Calculated properties

Cd$_{4}$SSe$_{2}$Te (R3m) by SOGGA11 → mean atomic volume 24 A^3/atom
ScGeTe3 (P-31m), on the lattice of ScSiTe3 by DD-r2SCANH → calculated direct band gap 1.492 eV
C40 CrSi2 (P6222) by PBE0-1/3 → calculated direct band gap 2.986 eV; vs expt.: smallest direct gap = 0.67 eV (optical absorption)
B2 PdCu (Pm$\bar{3}$m) by r2SCAN → bulk modulus 175 GPa
Ta$_{2}$Nb$_{2}$CN (P3m1), +1% (0001) biaxial strain by PET-MAD-S 1.6 (machine-learned potential) → strain-induced change in total energy 2.956 meV per atom, mean in-plane normal stress in the tension-positive convention 3.497 GPa
ordered CdS$_{0.75}$Se$_{0.25}$ (I4/mmm), [100] axis strained uniaxially by +2% by r2SCAN → lowest zone-center optical phonon frequency (negative if imaginary) 38.94 cm^-1
ordered MoAs$_{0.5}$P$_{0.5}$ (Imm2), keeping the Ta$_{2}$AsP lattice by LAK → electronic DOS in a window of about ±0.2 eV centered on the Fermi energy 0.660 states/eV per atom, Fermi velocity averaged over the Fermi surface 3.512 10⁵ m/s
ordered Hf$_{1.5}$Ti$_{0.5}$Ge (Fmm2) by PET-OMat-S (machine-learned potential) (remark: without LO-TO splitting) → maximum zone-center phonon frequency (no LO-TO splitting) 265 cm^-1
ordered MgTe$_{0.75}$S$_{0.25}$ (P$\bar{4}$3m) by vdW-DF3-opt2 → electron band mass 0.21 m0
AgHg$_{2}$ScSe$_{3}$S (Cm) by PBEsol → heat of formation -0.6 eV per atom
Cs$_{2}$SnCd$_{2}$Te$_{4}$ (C2/m), keeping the Rb$_{2}$SnCd$_{2}$Te$_{4}$ lattice by DSH → calculated E$_{g}$ 1.7 eV
HfZr2 (P6/mmm), -0.5% biaxial strain in the (0001) plane by r2SCAN+SOC → electronic DOS in a window of about ±0.2 eV centered on the Fermi energy 0.699 states/eV per atom, Fermi velocity averaged over the Fermi surface 3.795 10⁵ m/s, strain-induced change in total energy 0.863 meV per atom, mean in-plane normal stress in the tension-positive convention -1.227 GPa
La2ZnSn (Pmm2) by SOGGA (remark: doubtful: it relaxed to a cell whose proportions differ from the given one's by over 8%) → heat of formation -0.6 eV per atom
Be2Mg2Se3Te (R3m), -2% uniaxial strain along [1-100] by r2SCAN → lattice constant c 40.44 Å, mass density 3.901 g/cc, ⟨d$_{NN}$⟩ 2.367 Å, distance from tellurium to the closest atom in its first coordination shell 2.666 Å, d$_{max}$ from Te to its first coordination shell 2.742 Å, average transverse strain 0.537 %
NaGeNO (Pmmn) by r2SCAN → calculated direct band gap 1.933 eV
CsRb$_{5}$Cl$_{2}$Br$_{4}$ (C2/m) by HSE12 → longitudinal sound velocity v$_{l}$ (polycrystalline) 2.639 km/s, polycrystalline transverse sound velocity 1.468 km/s, Debye temperature from elastic constants 140.7 K